Cd2Mg3S3Se2 (R3m) | PET-MAD-S 1.6 (machine-learned potential) | lowest ω_opt(Γ) (< 0 if imaginary) 27.49 cm^-1
SnCuPdPt (I-4m2) | DFT (PBEsol) | calculated bandgap 0.00 eV
WRuCo4Si4 (Cmmm) | DFT (PBEsol) (remark: doubtful: the cell and its end members may not have kept one structure) | energy relative to the composition-weighted average of Co2WSi2 and Co2RuSi2 in their I4/mmm forms 14.93 meV atom⁻¹
ordered Pb2SnSTe0.5Se1.5 (C2) | AM05 | V/N 27.8 Å³ per atom
GaIn5P2Sb4 (Cm) | DFT (PBEsol) | Hill-averaged shear modulus G_H 24.35 GPa | Hill-averaged Young's modulus 62.78 GPa | highest Gamma-point phonon wavenumber of the calculated cell 311.7 cm^-1 | ν_VRH 0.289 | empirically estimated Vickers hardness 3.676 GPa | polycrystalline longitudinal sound velocity 3.880 km/s
MgLa2Ca (P4mm) | DFT-LDA | DOS near E_F (about ±0.2 eV) 1.247 states/eV per atom | average Fermi velocity 2.710 10⁵ m/s
ScCu2GaO4 (P-3m1), at 4 GPa | DFT (PBEsol) | lowest ω_opt(Γ) (< 0 if imaginary) 40.10 cm^-1 | average lattice thermal conductivity at 300 K 13.10 W/mK | κ_lat ⊥ c at 300 K 11.48 W/mK | lattice thermal conductivity κ_L along c at 300 K 16.34 W/mK | mean κ_lat of the monoisotopic crystal at T = 300 K 13.28 W/mK
Pb3ZrSr4O12 (P-1), biaxially strained by +1.6% in the (010) plane | r2SCAN meta-GGA (remark: without LO-TO splitting) | maximum zone-center phonon frequency (no LO-TO splitting) 681 cm^-1
Al3Ti4 (P6/mmm) | DFT-LDA | DOS near E_F (about ±0.2 eV) 0.599 states/eV per atom
fluorite CdF2 (Fm-3m) | DFT (PBEsol) | lowest ω_opt(Γ) (< 0 if imaginary) 218.0 cm^-1
1T-NbTe2 (P-3m1), -0.5% [1-100] uniaxial strain | rVV10 | DOS near E_F (about ±0.2 eV) 0.718 states/eV per atom | average Fermi velocity 4.104 10⁵ m/s | energy relative to the unstrained structure 0.164 meV atom⁻¹ | axial stress under uniaxial loading (tensile positive) -0.402 GPa
TiLa2SrO6 (R-3) | r2SCAN+rVV10 | E_f -3.53 eV atom⁻¹